First-principles data

With r2SCAN+rVV10, we obtain for the reaction Al-O + NH3 → Al-NH2 + H-O of one molecule with one Al-O bond in non-crystalline LaAlO₃ (at one 1.78 Å bond picked for a low transition state and for a low product, with the attacked Al bonded to 4 O, and the leaving O to 3 Al and 1 La at angles of 91°, 92° and 175° to the bond, in the product) (remark: a learned potential made the glass; other bonds change too) an Al···O separation of the attacked centre and the leaving atom of 2.33 angstrom, an interatomic distance from the attacked Al center to the N of the reacting molecule of 1.90 angstrom, a r(N_mol···H_transferred) of 1.74 angstrom and an O···H distance (leaving atom to transferred atom) of 1.00 angstrom.